First-principles data

## O vacancy near the interface of SiO2 on both polar faces of 4H-SiC, 3.5 Å into the amorphous SiO2 from interface 1, the Si face, (0001), of 4H-SiC against SiO2, total charge 0, reaction: Si-Si + H2 → Si-H + H-Si
HISS + transition-state theory with a kT/h prefactor results
remark: one path at one site in one model; not checked against measurements
log10 of the zero-point-corrected forward rate per second (at 125 °C): -12.7
log10 of the zero-point-corrected forward rate per second (at 400 °C): -2.0
log10 of the zero-point-corrected reverse rate per second (at 125 °C): -28.4
log10 of the zero-point-corrected reverse rate per second (at 400 °C): -11.3

## amorphous SiOCN (hydrogen content 11 at.%, cell composition Si40O40N18C10H14), one H2 molecule, bottleneck site of one cell, centred 1.84 Å from the nearest atom of the original gas-free glass, encircled by 11 Si, 5 N and 6 O ring atoms, nearest contact hydrogen to hydrogen at 1.86 Å
r2SCAN on r2SCAN+rVV10 geometries results
remark: not checked against measurements; the glass is a bond-switching model; one of the path's saddles is unconfirmed, so the barrier may be too low
barrier to permeation (highest point of the easiest path through the glass, relative to the free gas): 0.09 eV
barrier to diffusion (highest point of the easiest path through the glass, relative to the lowest site): 0.14 eV

## Ir-Ir contact between fcc (111) faces with interfacial C at 12.1 at/nm², written bottom/top, close-packed rows ∥, the two leads aligned with each other
r²SCAN results
remark: an idealized interface; a lower structure may exist
mean Bader charge of the interlayer's C atoms: -0.45 e
shortest C-Ir distance: 1.94 Å

## clean (001) surface of monoclinic HfO2, ordered monolayer of the amine C4H11N (R-NH2 → RNH2*, R = butyl), packing density 2.53 molecules/nm², 2 per supercell
optB88-vdW on rev-vdW-DF2 geometries results
remark: not checked against measurements; includes a rearrangement of the surface
reaction energy per molecule (from the uncoated surface and the gas, negative if favourable): -2.22 eV

## cubic NiSi2 [Fm-3m, cubic], Si vacancy
GGA-PBEsol results
remark: the same calculation in r2SCAN missed its lab check on diffusion in compounds; which defect holds an off-stoichiometry is unsure
effective formation energy (stoichiometric crystal at 300 °C): 0.75 eV

## the aqueous reaction Si(NH2)3(N(SiH3)2) + H2O2 → Si(NH2)3(OOH) + SiH3(NHSiH3), undissociated molecules at 1 mol/L in pure water, no explicit solvent
ωB97M-V/C-PCM//B3LYP-D4 results
remark: checked against only a few measurements
Gibbs energy of reaction at 25 °C: -28.6 kJ/mol

## amorphous indium-gallium oxide (1:5 In:Ga), O atom (bonded to 3 Ga; 3.52 Å from the defect) at an O vacancy holding two H (charge +2; as one H on metal and a hydroxyl; the missing O was bonded to 3 Ga; nearest metals Ga at 2.0 Å, Ga at 2.2 Å, Ga at 2.6 Å, Ga at 3.2 Å and Ga at 3.4 Å)
LAK on r2SCAN geometries results
remark: such values missed their lab check; a learned potential made the glass
quadrupole coupling C_Q of ¹⁷O: 5.09 MHz

## gaseous GaH(OiPr)⁻, singlet, anion of: hydrido(isopropoxo)gallium
ωB97X-D3(BJ) results
zero-point energy: 2.770 eV

## diamond cubic Si [Fd-3m], interstitial Ti, charge +2, spin 1, about C3v symmetry, nucleus: Si with 4 Si at 2.36 to 2.47 Å and 1 Ti at 2.74 Å, 2.74 Å from the atom with the most spin, mean of 3 alike
PBEsol on HSE06 geometries results
remark: the isotropic part lacks core polarization
isotropic ²⁹Si hyperfine coupling a: 2.27 MHz
axial ²⁹Si hyperfine coupling b (A∥ = a + 2b): -2.00 MHz

## B–S pair (neutral atoms, isolated), lowest electronic state obtained, classical binary collision, repulsive part of the potential only, energy in the centre-of-mass frame
scalar-relativistic ωB97M-V results
remark: not checked against measurements
momentum-transfer cross section (at 100 eV): 1.87 Å²
momentum-transfer cross section (at 300 eV): 0.906 Å²
momentum-transfer cross section (at 1000 eV): 0.364 Å²
momentum-transfer cross section (at 3000 eV): 0.130 Å²

## the aqueous cleavage of the Zr-O bond of Zr(OH)2F-OZr(OH)3 (a cluster model of ZrO2) by OH⁻, 3 further explicit waters, etchant at 1 mol/L, hydrolysis
ωB97M-V/SMD//B3LYP-D4 results
remark: this method missed its lab check; the metal has fewer neighbors than in many solids, so may react far more easily than its film; the metal may hold too few waters; ωB97M-V's barriers on metals are below measured ones; forms with a further bridge, which can be much lower, were left out
Gibbs energy barrier at 25 °C (largest rise from the reactants or any minimum reached first): 55.5 kJ/mol
log10 of the Eyring rate per bond in s⁻¹ (25 °C, 1 mol/L of etchant): 3.1

## gaseous InH(NMe3)⁺, doublet, cation of: hydrido(trimethylamine)indium
ωB97X-D3(BJ) results
Hirshfeld charge on the In atom: 0.62 e
Hirshfeld charge on the lone H on the central In: -0.07 e
Hirshfeld charge on the trimethylamine ligand: 0.45 e
Hirshfeld spin population on the In atom: 0.69
Hirshfeld spin population on the lone H on the central In: 0.21
Hirshfeld spin population on the trimethylamine ligand: 0.1